Task: estimate the HSE06 on r²SCAN+rVV10 geometries result for a freestanding (011)-oriented monoclinic Hf₀.₅Zr₀.₅O₂ (P21/c) thin film with a thickness of 8 cation layers (ordered in alternate Hf and Zr planes, lattice relaxed in the film plane, areas from the initial cut, zero adsorbate coverage) (remark: this method missed its lab check; the k-mesh can miss a band edge).
Answer: ionisation energy I from bulk Ev (mean of top and bottom faces) 7.08 eV

Task: estimate the one-shot HSE06 on r²SCAN+rVV10 orbitals and geometries result for a free-standing (112) slab of tetragonal (P42/nmc) ZrO₂ with 8 cation layers (Miller indices referred to a 3.6 × 3.6 × 5.2 Å cell, 2 H₂O adsorbed per 37 Å² surface cell on each side) (remark: not checked against measurements; it may have no barrier to the lower form; sensitive to the arrangement of H; only metastable; the k-mesh can miss a band edge).
Answer: E_vac − E_VBM averaged over both surfaces 7.72 eV, E_vac − E_CBM averaged over both faces 1.75 eV and computed Eg (counting any surface states) 5.97 eV

Q: What does HSE06 on r²SCAN+rVV10 geometries give for a free-standing (111) film of 3 cation layers cut from polar orthorhombic (Pca21) HfO2 (polar axis c, with 1 × (OH⁻ added on the positive face and H⁺ added on the negative face) per 45 Å² cell) (remark: not checked against measurements; sensitive to the arrangement of H; the k-mesh can miss a band edge)?
A: The ionization potential of the positively poled surface is 7.21 eV, the IP on the negative side of the polarization is 6.79 eV, the electron affinity (positive polarization face) is 1.67 eV, the electron affinity of the negative polar surface is 1.25 eV and the computed Eg (counting any surface states) is 5.54 eV.